Computed values

DFT-PBEsol run on LiBrF4 (I-4, No. 82), neutral V(F) center, supercell of 48 atoms finished: net spin moment of the cell = 1 μB, largest spin moment on one atom = 0.323 μB
PBEsol+SOC run on PuSb (Fm-3m), (001) surface, 9.2 Å film finished: calculated band gap = 0.00 eV
r2SCAN+D3(BJ) run on In6As5Sb (P-1, No. 2), Se(As) center (site 2 of 3), 1 of 10 replaced finished: density of states within about 0.4 eV of the Fermi level = 0.397 states/eV per atom
TM run on La2Pd4P3 (C2), neutral P-on-Pd antisite (4-fold site), 36-atom cell, from the pure elements (remark: doubtful: it includes the strain energy of another functional's geometry) finished: defect formation energy = 2.01 eV
DFT (LDA) run on La3RhSe2, (001) film, about 9 Å thick (on the ordered crystal's own axes), with Te for the outermost Se finished: density of states within about 0.2 eV of the Fermi level = 0.959 states/eV per atom
HISS run on anti-B-sesquioxide-type Mg3N2(001) slab (C2/m, No. 12), 10.6 Å thick film (remark: doubtful: it includes the strain energy of another functional's geometry) finished: surface energy = 2.46 J/m²
hybrid DFT (HSE06) run on TaWMoP3 (P-6m2) finished: density of states within about 0.4 eV of the Fermi level = 0.360 states/eV per atom
hybrid DFT (HSE06) run on Nb2V2C3 (R3m), W substituting for Nb (6-fold site), 1 in 8 finished: substitution energy = 1.27 eV
DFT-PBEsol run on Ag5Al4 (I4/mmm, No. 139) finished: volume = 16.1 Å³ per atom
DFT (r2SCAN) run on Ru8Si3Ge (Pm, No. 6) finished: density = 10.11 g/cm³, mean distance to the nearest neighbour = 2.457 Å, lattice constant a = 5.297 Å, lattice constant b = 4.032 Å, lattice constant c = 7.428 Å, β of the conventional cell = 90.16 °
SevenNet-l3i5 (machine-learned potential) run on MgLaNi2As2 (P-3m1) finished: energy of formation = -0.80 eV per atom
DFT (r2SCAN) run on AgCr4MnSe8 (I-4m2, No. 119), Sb(Se) center (next to 3 Cr and 1 Mn), 1 of 16 replaced finished: substitution energy = 2.01 eV
hybrid DFT (HSE06) run on Nb2PtAl3(10-10) slab (P63/mmc, No. 194), 4.5 Å thick film finished: work function = 4.23 eV
DFT-PBEsol run on Al2BP2As (P3m1), neutral B vacancy, 54-atom cell (remark: doubtful: the moment doesn't fit the electron count, so bands are partly filled on this k-mesh) finished: calculated widest gap near the Fermi level = 0.425 eV, calculated gap between filled and empty levels = 0.000 eV
SevenNet-0 (machine-learned potential) run on CoRh2Pd12 (C2/m) finished: energy of formation = 0.03 eV per atom
DFT-PBEsol run on LaRhSb2, (100)-oriented film, thickness: approx. 13 Å, indexing: ordered cell, substitution: Sm for outermost La finished: density of states within about 0.2 eV of the Fermi level = 1.339 states/eV per atom, spin polarisation near the Fermi level = 54.93 %, largest spin moment on one atom = 5.670 μB